With RPBE//r²SCAN+rVV10, we obtain for the reaction Si-H* + SiMe3(NMe2) → Si-SiMe3* + HNMe2 (ligand exchange on a hydrogen-ended surface) on Si(100)-(2×1), with one H on each dimer atom (1.18 nm² cell) (remark: not checked against measurements) an E_ads of the unreacted molecule (negative = bound) of 0.32 eV, an E(separated products) − E(separated reactants) of 0.37 eV, a reaction energy ΔE, separated reactants → adsorbed products (before desorption) of 0.48 eV and an E_des (product) of -0.10 eV.

With rev-vdW-DF2//r²SCAN+rVV10, we obtain for the etch step (*O)3Si(OCH3) + H2O(g) → (*O)3Si(OH) + CH3OH(g) (H2O replacing OCH3) on α-cristobalite SiO2(101) at a single-silanol coverage of 4.9 groups/nm² (simulation box with 1.63 nm² in-plane area) (remark: not checked against measurements) an adsorption energy ΔE_ads of the unreacted species (more negative = more strongly bound) of -0.67 eV, a net energy change from isolated reactants to isolated products of 0.15 eV, a reaction energy from separated reactants to separated products at the most favorable site found of 0.05 eV, an energy of the adsorbed products relative to the separated reactants of -0.49 eV and an energy required to desorb the volatile reaction product of 0.63 eV.